Simulation summary

Experimentally, Si0.5Ge0.5 (alloy, amorphous) has an optical gap of 1.43 eV (film, hydrogenated a-Si,Ge:H, about 50 at.% Ge, magnetron sputtered, Tauc plot). At the GFN1-xTB (tight binding) level, C_Ge (site 4 of 4) in SiGe (P1, #1) (site fraction 1/16) (remark: doubtful: this method may have relaxed the cell to another structure than the given one) shows a calculated maximum bandgap in the neighbourhood of the Fermi energy of 0.245 eV and a calculated E_LUMO − E_HOMO of 0.040 eV.

At the DFT (PBE) level, Hf_Ti in Ti2Zr3Si3 (P63/mcm, #193) (12.5% Hf substitution) shows an electronic density of states near the Fermi level (within about 0.4 eV) of 0.583 states/eV per atom.

According to SevenNet-0 (machine-learned potential), neutral O_i in YLa3O6 (P3m1, #156) (30-atom simulation cell, with respect to the elemental phases) has a ΔE_f of 0.29 eV.

According to DFT (PBEsol), a two-dimensional (2D) nanosheet of GeSb2SeTe3 (remark: doubtful) has an electron affinity χ of 4.13 eV.

In experiments on undoped SiO2 (quartz, P3121), the band gap is 9.0 eV (approximate). According to PBE0@PBE, neutral V_Si in quartz (SiO2) (P3121, #152) (27-atom supercell) has a calculated maximum bandgap in the neighbourhood of the Fermi energy of 3.692 eV, a calculated E_LUMO − E_HOMO of 1.516 eV, a cell spin magnetic moment of 4 μ_B and a maximum atom-resolved spin moment of 0.608 μ_B.

At the DFT (PBEsol) level, Sn3Ge4C3 (Cm) shows a lattice parameter along the a axis of 6.413 angstrom, a b of 3.707 angstrom, a unit-cell parameter c of 15.86 angstrom, a density ρ of 6.072 g cm⁻³, a mean nearest-neighbour (NN) spacing of 2.183 angstrom and an average bond length from C to its 4 closest atoms of 2.204 angstrom.

At the DFT (PBE) level, the (10-10) surface of ZrTaB2 (R-3m) (3.9 Å film) shows an electronic density of states near the Fermi level (within about 0.2 eV) of 0.491 states/eV per atom.

According to PBE0+D3(BJ)-ATM, ScCdInO4 (R3m) has a calculated smallest direct gap of 3.544 eV.